Calculated properties

With r²SCAN, we obtain for the (0 1 0) surface of C4 Si3 Ti1 in #8 (4.7 Å thick layer) a surface energy γ of 2.45 J/m². With r2SCAN+SOC, we obtain for the (1 1 0) surface of Ge1 Si5 W3 in #107 (9.1 Å thick layer) (remark: doubtful: it includes the strain energy of another functional's geometry) a surface energy γ of 2.24 J/m². Calculations on the (0 1 0) surface of F1 K1 Se2 Zr1 in #11 (3.8 Å thick layer) with r²SCAN yield a surface energy γ of 0.40 J/m². Calculations on the (0 1 0) surface of As2 Au1 In1 in #12 (7.4 Å thick layer) with rMS-RPBEl (remark: doubtful: it includes the strain energy of another functional's geometry) yield a surface energy γ of 0.56 J/m². With r²SCAN, we obtain for the (010) surface of Ga3NPSb in Cm (7.5 Å film) a surface energy γ of 0.48 J/m². With AM05, we obtain for the (1 0 1) surface of Ru1 Ta2 in #123 (12.1 Å thick layer) (remark: doubtful: it includes the strain energy of another functional's geometry) a surface energy γ of 3.30 J/m². With PBEsol, we obtain for the (100) surface of LaTiIr2Ga in I-4m2 (4.1 Å film) a surface energy γ of 1.60 J/m². With HSE06, we obtain for the (10-10) surface of Ge1 Os1 Sc1 in #189 (18.0 Å thick layer) (remark: doubtful: it includes the strain energy of another functional's geometry) a surface energy γ of 2.35 J/m². Calculations on the (10-10) surface of F6 Ni1 Sn2 in #147 (15.2 Å thick layer) with HSE06 yield a surface energy γ of -0.10 J/m². Calculations on the (1 1 0) surface of Al1 Mn1 in #221 (6.2 Å thick layer) with r²SCAN yield a surface energy γ of 1.50 J/m². With PBEsol, we obtain for the (0 0 1) surface of Al5 Ni2 in #15 (9.9 Å thick layer) a surface energy γ of 1.79 J/m². Calculations on the (10-10) surface of CaAu2In in P63/mmc (12.2 Å film) with r2SCAN+SOC (remark: doubtful: it includes the strain energy of another functional's geometry) yield a surface energy γ of 1.07 J/m². With HSE06, we obtain for the (0 1 0) surface of Nb1 Rh1 in #11 (11.4 Å thick layer) (remark: doubtful: it includes the strain energy of another functional's geometry) a surface energy γ of 2.55 J/m². With HSE06, we obtain for the (0 1 0) surface of Al1 As2 Ga2 P1 in #44 (5.9 Å thick layer) a surface energy γ of 0.73 J/m². Calculations on the (11-20) surface of Hg2Zn2S3Te in P3m1 (8.1 Å film) with MACE-MPA-0 (machine-learned potential) yield a surface energy γ of 0.06 J/m². Calculations on the (11-20) surface of Al3 In1 P2 Sb2 in #156 (8.3 Å thick layer) with HSE06 yield a surface energy γ of 0.53 J/m². Calculations on the (0 1 0) surface of Ba3 Ga2 Ge2 in #71 (12.4 Å thick layer) with r2SCAN+SOC (remark: doubtful: it includes the strain energy of another functional's geometry) yield a surface energy γ of 0.87 J/m². Calculations on the (0 1 0) surface of La6 P1 Sb5 in #12 (20.3 Å thick layer) with LDA (remark: doubtful: it includes the strain energy of another functional's geometry) yield a surface energy γ of 1.07 J/m². With HSE06, we obtain for the (11-20) surface of Co2 Mo3 Ru1 Si3 in #156 (7.9 Å thick layer) (remark: doubtful: it includes the strain energy of another functional's geometry) a surface energy γ of 2.29 J/m². Calculations on the (11-20) surface of Hf2TiSiC4 in P3m1 (8.5 Å film) with r2SCAN+D3(BJ)+SOC (remark: doubtful: it includes the strain energy of another functional's geometry) yield a surface energy γ of 1.92 J/m². With WC, we obtain for the (1 0 0) surface of As1 Ca1 P1 Pd2 in #107 (4.2 Å thick layer) (remark: doubtful: it includes the strain energy of another functional's geometry) a surface energy γ of 1.04 J/m². Calculations on the (1 0 1) surface of Ga1 Pt3 in #140 (11.2 Å thick layer) with PBEsol yield a surface energy γ of 1.78 J/m². Calculations on the (100) surface of In3GaAs2Sb2 in C2/m (20.1 Å film) with r²SCAN (remark: doubtful: it includes the strain energy of another functional's geometry) yield a surface energy γ of 0.62 J/m². Calculations on the (0 1 0) surface of As2 In2 O1 Rb2 in #12 (6.4 Å thick layer) with r²SCAN yield a surface energy γ of 0.55 J/m². Calculations on the (1 1 0) surface of Hf2 N3 Sc2 in #12 (9.1 Å thick layer) with MACE-MPA-0 (machine-learned potential) yield a surface energy γ of 2.05 J/m². With PET-MAD-S 1.6 (machine-learned potential), we obtain for the (11-20) surface of ZnInPS in R3m (8.0 Å film) a surface energy γ of 0.56 J/m². Calculations on the (1 1 0) surface of Au2 Ba1 Ca2 in #36 (8.3 Å thick layer) with LDA (remark: doubtful: it includes the strain energy of another functional's geometry) yield a surface energy γ of 0.78 J/m². With BLYP, we obtain for the (1 1 0) surface of Cr1 O4 Y1 in #141 (7.5 Å thick layer) (remark: doubtful: it includes the strain energy of another functional's geometry) a surface energy γ of 0.59 J/m². With LDA, we obtain for the (101) surface of Co2TlSe2 in I4/mmm (10.9 Å film) (remark: doubtful: it includes the strain energy of another functional's geometry) a surface energy γ of 0.80 J/m². Calculations on the (11-20) surface of Al1 Ca1 Cu2 in #160 (6.3 Å thick layer) with SevenNet-0 (machine-learned potential) yield a surface energy γ of 0.88 J/m². Calculations on the (11-20) surface of Mg2SeTe in R3m (15.3 Å film) with LDA (remark: doubtful: it includes the strain energy of another functional's geometry) yield a surface energy γ of 0.44 J/m². Calculations on the (010) surface of SrSnS2 in P21/m (10.4 Å film) with vdW-DF2 (remark: doubtful: it includes the strain energy of another functional's geometry) yield a surface energy γ of 0.63 J/m².